First-principles data

## Cr$_{2}$SnBi$_{4}$ in P$\bar{1}$, no. 2
r2SCAN+rVV10 results
density: 8.88 g/cc
signed distance to the hull of all other phases (positive above): 62 meV per atom
cohesive energy E$_{c}$: 2.96 eV per atom
density of states at the Fermi level: 0.17 per eV per atom

## MnFeF$_{5}$ in P2$_{1}$/c, no. 14
r2SCAN+U results
density: 3.73 g/cc
signed distance to the hull of all other phases (positive above): 17 meV per atom

## LiTaNb$_{2}$N$_{4}$ in Pnnm, no. 58
r²SCAN results
density: 8.79 g/cc
signed distance to the hull of all other phases (positive above): -28 meV per atom
cohesive energy E$_{c}$: 6.57 eV per atom
density of states at the Fermi level: 0.04 per eV per atom

## Zn$_{3}$MoO$_{5}$ in P3, no. 143
r²SCAN results
density: 5.76 g/cc
signed distance to the hull of all other phases (positive above): 60 meV per atom
cohesive energy E$_{c}$: 4.44 eV per atom
density of states at the Fermi level: 0.05 per eV per atom